## rhombohedral ordered Mg0.75Zn0.25O (R-3m), neutral vacant oxygen site (Va_O) (next to 3 Mg and 3 Zn), relative to the pure elements, supercell of 32 atoms
GGA-PBEsol results
defect formation energy: 5.34 eV

## trigonal Ga2InN3 (P3m1), neutral vacant gallium site (Va_Ga) (site 2 of 2), relative to the pure elements, supercell of 24 atoms
GGA-PBEsol results
defect formation energy: 6.92 eV

## tetragonal Pt6GaSn (P4/mmm), neutral vacant platinum site (Va_Pt) (next to 8 Pt and 4 Sn), relative to the pure elements, supercell of 32 atoms
GGA-PBE results
defect formation energy: 0.82 eV

## Si (silicon), neutral interstitial copper (Cu_i), relative to the pure elements, supercell of 54 atoms
revPBE results
defect formation energy: 1.51 eV

## monoclinic Ag3In2BiO6 (C2/m), neutral vacant silver site (Va_Ag) (site 2 of 2), relative to the pure elements, supercell of 36 atoms
LDA results
remark: doubtful: it includes the strain energy of another functional's geometry
defect formation energy: 1.21 eV

## trigonal ordered MoSe0.5Te1.5 (P3m1), neutral vacant molybdenum site (Va_Mo) (site 1 of 4), relative to the pure elements, supercell of 36 atoms
LDA results
remark: doubtful: it includes the strain energy of another functional's geometry
defect formation energy: 3.42 eV

## Cs3RbF4 (Pm-3m), neutral F vacancy (next to 6 Cs), 32-atom cell, from the pure elements
r2SCAN+D3(BJ) results
defect formation energy: 6.44 eV

## monoclinic Os3Sn15O14 (Cm), neutral vacant oxygen site (Va_O) (site 6 of 10), relative to the pure elements, supercell of 32 atoms
r2SCAN+D3(BJ)-ATM results
remark: doubtful: it includes the strain energy of another functional's geometry
defect formation energy: 3.89 eV

## trigonal ordered W0.5Mo0.5Se1.5Te0.5 (P3m1), neutral vacant tungsten site (Va_W), relative to the pure elements, supercell of 24 atoms
revPBE results
remark: doubtful: it includes the strain energy of another functional's geometry
defect formation energy: 2.94 eV

## cubic Fe4Co3Pd (Im-3m), neutral antisite cobalt on the palladium sublattice (Co_Pd), relative to the pure elements, supercell of 32 atoms
optB86b-vdW results
remark: doubtful: it includes the strain energy of another functional's geometry
defect formation energy: -1.30 eV

## tetragonal Bi2O2Se (bismuth oxyselenide) (I4/mmm), neutral vacant selenium site (Va_Se), relative to the pure elements, supercell of 25 atoms
GGA-PBE results
defect formation energy: 2.47 eV

## tetragonal AlBN2 (P-4m2), neutral antisite aluminum on the boron sublattice (Al_B), relative to the pure elements, supercell of 32 atoms
SCAN results
remark: doubtful: it includes the strain energy of another functional's geometry
defect formation energy: -1.64 eV